With transition-state theory on optB88-vdW//r²SCAN+rVV10 (no better than guessing on published processes), we obtain for the initial uptake of SiH2I2 with no inhibitor on Si(100)-(2×1), with one H on each dimer atom versus amorphous SiO2 with 4.1 OH per nm² (precursor at 10 Pa) (remark: r2SCAN+rVV10 missed its lab check on sticking probabilities; first steps on ideal surfaces, not a film's selectivity; one patch of a glass that a learned potential made; the limits are for a further step that takes 1 s or no time; the slab has a lower form; this approach missed its lab check on selectivity; uptake on H-terminated Si is rough) a lower-bound log10 uptake selectivity (rate on H-terminated Si over rate on SiO<sub>2</sub>) at 250 °C of -7.6, a lower-bound log10 uptake selectivity (rate on H-terminated Si over rate on SiO<sub>2</sub>) at 400 °C of -5.7, a lower-bound log10 uptake selectivity (rate on H-terminated Si over rate on SiO<sub>2</sub>) at 550 °C of -4.4, an upper bound on log₁₀[r<sub>uptake</sub>(H-terminated Si)/r<sub>uptake</sub>(SiO<sub>2</sub>)] at T = 250 °C of -5.6, an upper bound on log₁₀[r<sub>uptake</sub>(H-terminated Si)/r<sub>uptake</sub>(SiO<sub>2</sub>)] at T = 400 °C of -4.1 and an upper bound on log₁₀[r<sub>uptake</sub>(H-terminated Si)/r<sub>uptake</sub>(SiO<sub>2</sub>)] at T = 550 °C of -3.1.